Crystal; Space group; Case; Functional; Remark; Result
orthorhombic NdOF; Pnma, #62; start: r²SCAN; GW (G0W0@r2SCAN); 4f levels left out; calculated electronic band gap 7.39 eV
Ni2SbAs; Pmmn; spin-orbit: if heavy; the Boltzmann equation for a metal (on r2SCAN's electron-phonon coupling, with PBEsol's spin-orbit correction); -; "intrinsic (phonon-limited) resistivity ρ at 300 K 14.33 μΩ·cm; lowest principal value of ρe-ph at 300 K from r2SCAN with any correction for spin-orbit interaction 13.50 μΩ·cm; ratio of worst-direction to best-direction resistivity in r2SCAN, after any SOC correction 1.14; r2SCAN electron mean free path at 300 K, including any spin-orbit correction 7.2 nm; r2SCAN Drude scattering time τ of electrons at 300 K, including any SOC correction 9.2 fs; r2SCAN resistivity of a square wire of width 8 nm at 300 K, including any spin-orbit correction 24.9 μΩ·cm"